DFT results

adsorbate-free Si(100) with buckled Si-Si dimers in a p(2×2) arrangement, surface Si atom (bonded to 3 Si, and to O of the adsorbate; 0.4 Å below the adsorbate-free surface's top heavy atom; one of 2 alike) beside intact adsorbed SO2, areal coverage of 0.85 per square nanometer by r2SCAN+rVV10 → shortest bond length Si-Si 2.35 Å, longest bond length Si-Si 2.37 Å, bond length Si-O (to the adsorbate) 1.71 Å